{"compound": "C10H10Br6IN2P", "space_group": "C2/m", "method": "HSE06+D3", "computed E_gap [eV]": 1.81}
{"compound": "InS", "space_group": "Pnnm", "system": "+2.25% shear strain between [010] and [100]", "method": "r²SCAN", "avg. NN distance rNN [angstrom]": 2.525, "minimum first-shell coordination distance d_min of S [angstrom]": 2.521, "d_max from S to its first coordination shell [angstrom]": 2.563}